Computed values

When B impurity at the Σ9 (114)[1-10] symmetric tilt grain boundary in body-centered cubic W (A = 0.85 nm² per solute) is calculated with DFT (r2SCAN) (remark: this method missed its lab check), the E_seg at the most stable segregation site, relative to an interstitial site in bulk W (negative if bound) is -4.23 eV.